DFT results

| crystal | space group | case | functional | result |
|---|---|---|---|---|
| TaSiC2 | P3m1, no. 156 | Ga substitutional on Si (Ga_Si) (site 2 of 3), 1 in 12 | DFT (r2SCAN) | cell parameter a 3.227 Å; lattice parameter c 16.35 Å; avg. dopant–NN distance (4 neighbors) 2.050 Å; relative variation of the volume per atom 0.718 % |
| WMoO6 | Pm, no. 6 | - | r2SCAN+rVV10 | cell volume per atom 12.3 Å3/atom |